First-principles data

compound; symmetry; case; theory; remark; surface energy σ [J m-2]
La₂Cu₂GeSn; P6̄m2; (112̄0) surface, 6.6 Å film; r2SCAN+SOC; doubtful: it includes the strain energy of another functional's geometry; 1.29